DFT results

Formula; Method; Remark; Ta-N bond length within the adsorbate [Å]; Longest N-H bond length within the adsorbate [Å]
Ta(NH2)(HI)I2 adsorbed on N-terminated ε-TaN(10-11); rev-vdW-DF2; some starts fell apart, so it may be short-lived; 2.14; 1.03